Q: What does rev-vdW-DF2 give for Si-terminated hexagonal MoSi₂(101̄1) with one Mo atom 2.4 Å below the surface replaced by Ti?
A: The distance from Ti to the nearest Mo is 3.10 Å.